{"compound": "Mg2TiSn", "space_group": "P4/mmm", "method": "AM05", "ΔH_f [eV per atom]": -0.2}